compound, space group, system, method, remark, electron affinity [eV], experimental value
MoWO6, Pm, "two-dimensional structure, 2L", r2SCAN+rVV10, doubtful, 8.14, -
(001) rock salt tin(II) telluride surface, -, 15.7-Å-thick slab, HSE06, -, 3.67, "SnTe (cubic, Fm-3m): electron affinity 4.5 eV (298 K)"
(11-20) B2NP surface, R3m, 8.7-Å-thick slab, PBEsol, -, 4.70, -
hafnia, -, "film, in (100) orientation,, around 10 Å in thickness", PBEsol, -, 2.88, -
ScAlN2, Pna21, "(010) surface, 13.7 Å film", PBEsol, -, 2.04, -
Pt2SSe3, Pm, "two-dimensional structure, 2L", rev-vdW-DF2, doubtful, 5.18, -
(010) AlAsN2O surface, Cc, 8.7-Å-thick slab, PBEsol, -, 4.27, -
(10-10) WZ aluminum arsenide surface, -, 10.4-Å-thick slab, PBEsol, -, 3.90, "AlAs (zincblende, F-43m): electron affinity 3.5 eV (298 K)"
rhombohedral bismuth(III) selenide, -, "two-dimensional structure, 2L", LDA, -, 5.47, -
(11-20) ZnCdSe2 surface, P3m1, 8.4-Å-thick slab, LDA, -, 4.12, -
β-Ga2Se3, Cc, "(010) surface, 18.0 Å film", BLYP, -, 4.09, -
CrSiTe3, R-3, "sheet, 1 layer", PBE+D3(BJ), -, 4.45, -
In2SSe2, -, sheet, PBEsol, doubtful, 5.27, -
ZnCd2Cl6, C2/m, "two-dimensional structure, 2L", PBE+D3(BJ), -, 4.04, -
GaInSeTe, P3m1, "two-dimensional structure, 3L", HSE06@PBE, doubtful, 4.23, -
In2PAs, I-42d, "(110) surface, 6.4 Å film", optB88-vdW, -, 4.45, -
galena (lead(II) sulfide), -, "(001)-oriented surface, 15.1-Å-thick slab", PBEsol, -, 3.71, PbS (Fm-3m): electron affinity 4.6 eV (300 K)
(11-20) HfSiC2 surface, P3m1, 5.0-Å-thick slab, PW91, -, 3.21, -
(100) alpha-tungsten(VI) oxide surface, P4/ncc, 7.9-Å-thick slab, r2SCAN+rVV10, -, 6.50, WO3 (P21/c): electron affinity 6.4 eV
(11-20) Cd5S4Te surface, R3m, 4.2-Å-thick slab, PBEsol, -, 3.74, -
(010) Ge2STe surface, Cm, 6.0-Å-thick slab, HSE06@PBE, -, 4.04, -
(11-20) AlGaN2 surface, R3m, 4.7-Å-thick slab, PBE, -, 3.94, -
(010) calcium carbide-II surface, C2/c, 6.1-Å-thick slab, HSE06@PBE, -, 2.56, -
MoSTe, -, "V_Te⁰ center in a sheet, with +1% equibiaxial in-plane strain applied to a 36-atom cell", PBE, doubtful, 3.90, -